DFT results

According to r²SCAN, B at the Cu/rock-salt TaN coincidence interface (Cu(111) ∥ TaN(111), Ta-terminated) (solute on an Cu site, 0.6 Å from the interface, 0.72 nm²/solute, 13:9 matched surface cells, rotated 13.9°, TaN strained by -2.3%/-2.3%) (remark: not checked against measurements; an idealized interface, with no sites tried inside the TaN; the partner has distorted) has an energy of the segregated solute minus that of the solute on an interstitial site in bulk Cu of -1.14 eV.